DFT results

When the reaction HCOOH → O2CH* + H* (by O-H scission, with the H going to the surface's N) on bare (100) face of TiN (surface cell area 1.16 nm², p = 10 Pa) is calculated with transition-state theory on rev-vdW-DF2//r2SCAN+rVV10 (remark: this method missed its lab check on sticking probabilities; the product can fall back, so it assumes a further step that takes 1 s), the log10(net TOF / s⁻¹) at 150 °C, without competing reactions is 4.5, the log10(net TOF / s⁻¹) at 250 °C, without competing reactions is 1.6, the log10(net TOF / s⁻¹) at 350 °C, without competing reactions is -0.8 and the log10(net TOF / s⁻¹) at 450 °C, without competing reactions is -2.5.

When a Ga dangling bond back-bonded to three N atoms near the interface of Si₃N₄ on the polar faces of GaN (0.6 Å into the GaN from interface 1, the Ga face, (0001), of GaN against Si3N4, total charge +1, reaction: Ga-H + H on an anion → bare Ga + H2) is calculated with r2SCAN (remark: one path at one site in one model; not checked against measurements), the energy barrier from the initial state to the transition state is 1.32 eV, the reverse reaction barrier is 0.35 eV and the reaction energy ΔEr (EFS − EIS) is 0.98 eV.